Computed values

Sr₃CoScO₆ (space group R-3c) by r2SCAN+U => energy above hull (E_hull) 0.0 meV/atom, D_calc 5.36 g cm⁻³
vacancy-ordered double perovskite Cs₂PdI₆, p-type conduction by r2SCAN+SOC (remark: The undoped crystal's own electrons and holes change the coefficient by 10 μV/K or more up to 10²⁰ per cm³ at 300 K, up to 10²⁰ at 600 K and up to 10²¹ at 900 K, and the second set's often at heavier doping and lower temperature too. Those values, of which some even have their sign reversed, hang on the gap, and on giving electrons and holes the same relaxation time. r2SCAN usually makes a gap too narrow. HSE06 gives these bands a gap of 0.40 eV) => thermoelectric power at 900 K and a carrier density of 1e+18 cm⁻³ -56 uV/K, thermoelectric power at 900 K and a carrier density of 1e+19 cm⁻³ -53 uV/K, thermoelectric power at 900 K and a carrier density of 1e+20 cm⁻³ -19 uV/K, thermoelectric power at 900 K and a carrier density of 1e+21 cm⁻³ 142 uV/K
Sr₂MoO₄ (space group Pbca) by r2SCAN+U and HSE06 => frequency ω of the strongest infrared-active mode 588 cm⁻¹, integrated IR intensity (strongest peak) 1435 km/mol, total IR intensity 7373 km/mol, maximum polar-mode LO frequency ωLO 736 cm⁻¹
MgPtO₃ (space group R3c), n-type conduction by r2SCAN+SOC (remark: The undoped crystal's own electrons and holes change the coefficient by 10 μV/K or more up to 10¹⁸ per cm³ at 900 K, and the second set's often at heavier doping and lower temperature too. Those values hang on the gap, and on giving electrons and holes the same relaxation time. r2SCAN usually makes a gap too narrow. HSE06 gives these bands a gap of 2.71 eV) => thermoelectric power at 600 K and a carrier density of 1e+18 cm⁻³ -796 uV/K, thermoelectric power at 600 K and a carrier density of 1e+19 cm⁻³ -598 uV/K, thermoelectric power at 600 K and a carrier density of 1e+20 cm⁻³ -400 uV/K, thermoelectric power at 600 K and a carrier density of 1e+21 cm⁻³ -206 uV/K